When a surface W atom (bonded to 10 W, and to N and C of the adsorbate; 0.1 Å above the adsorbate-free surface's top heavy atom) beside reacted SiH2(NEt2)2 (split into C8H21N2Si (on W) and H (on W)) on uncovered (110) face of tungsten (coverage 0.67 per nm²) is calculated with PBEsol ΔSCF on r2SCAN+rVV10 geometries (remark: its lab check passed, but had no case like this; other products may be lower), the BE(W 4f7/2) relative to the Fermi edge with single-line experimental calibration is 31.41 eV and the E$_B$(W 4f7/2) − E$_B$(substrate W 4f7/2) is 0.02 eV.